hybrid DFT (HSE06) run on α-quartz silica, C at an interstitial site, charge +1, spin 1/2, about C1 symmetry, nucleus: Si with 3 O at 1.58 Å and 1 C at 1.97 Å, 2.69 Å from the atom with the most spin (remark: a lower, rearranged state exists; the isotropic part lacks core polarization) finished: isotropic ²⁹Si hyperfine coupling a = -166 MHz, axial ²⁹Si hyperfine coupling b (A∥ = a + 2b) = -16.3 MHz
scalar-relativistic LDA run on free pair of neutral selenium and silver atoms, head-on approach along the lowest potential curve found, at the stated c.m. energy (remark: not checked against measurements) finished: distance of closest approach (at 1 eV) = 1.791 Å, distance of closest approach (at 3 eV) = 1.716 Å, distance of closest approach (at 10 eV) = 1.562 Å, distance of closest approach (at 30 eV) = 1.361 Å, distance of closest approach (at 100 eV) = 1.115 Å, distance of closest approach (at 300 eV) = 0.891 Å
PBE0-D3(BJ)//ωB97X-D3(BJ) run on gas-phase dissociative ionization e⁻ + WCl5(OEt) → WCl4(OEt)⁺ + Cl + 2 e⁻ (remark: not checked against measurements) finished: thermochemical threshold energy at 0 K = 10.21 eV
DFT (r2SCAN) run on Ru (P63/mmc), C-C pair (interstitial C), 96-site supercell, 4.28 Å apart, sharing no host neighbours, each C beside 6 Ru finished: change in the relaxation volume on pairing = 0.1 Å³, largest displacement of a host atom = 0.11 Å, Bader charge of C = -0.84 e, shortest C-Ru distance = 2.00 Å
PBE0-D3(BJ)//ωB97X-D3(BJ) run on prereaction complex for the ligand exchange Pt(CH2CHCH2)2(g) + Al(CH3)3(g) → Pt(CH2CHCH2)(CH3)(g) + Al(CH2CHCH2)(CH3)2(g), S = 0 (remark: not checked against measurements) finished: enthalpy at 298 K relative to the separated reactants = -49.5 kJ/mol
PBEsol ΔSCF on r2SCAN+rVV10 geometries run on Rh(111) (clean surface), N atom (in C6H18N3Si; bonded to 2 C and Si, and to Rh of the surface; one of 2 alike) of reacted SiH(NMe2)3 (split into C6H18N3Si (on Rh) and H (on Rh)), surface coverage 1.01 nm⁻² (remark: its lab check passed, but had no case like this; other products may be lower) finished: core-level N 1s binding energy (from the Fermi level, calibrated to one measured line) = 399.09 eV
transition-state theory on RPBE//r2SCAN+rVV10 run on amorphous InGaZnO4 with 6.9 OH per nm², reaction O-H* + O-Si(SiCl3)Cl2* → (O)2Si(SiCl3)Cl* + HCl (later ligand exchange; following O-H* + Si2Cl6 → O-Si(SiCl3)Cl2* + HCl; the grafted Si is bonded to one O of the surface; SiCl3 = trichlorosilyl), 1.16 nm² cell (remark: r2SCAN+rVV10 missed its lab check on barriers; may be largely strain; one patch of a glass that a learned potential made) finished: log10 of the rate constant of crossing the barrier in s⁻¹ (100 °C) = 5.0, log10 of the rate constant of crossing the barrier in s⁻¹ (200 °C) = 6.6, log10 of the rate constant of crossing the barrier in s⁻¹ (300 °C) = 7.6, log10 of the rate constant of crossing the barrier in s⁻¹ (400 °C) = 8.4
DFT (LDA) run on wurtzite AlN alloyed with In at 8.33% of the cation sites, (0001)-oriented film at +2% biaxial strain, single Al44In4N48 special quasirandom structure, lowest unconstrained polarization-switching path found for 48 formula units (remark: not checked against measurements) finished: switching barrier = 86.2 meV per formula unit